Pb4TeSe3 in Pm-3m was studied in PBE0 (remark: doubtful: it includes the strain energy of another functional's geometry), where its energy of mixing from PbSe and PbTe in the Fm-3m structure equals 33.22 meV/atom.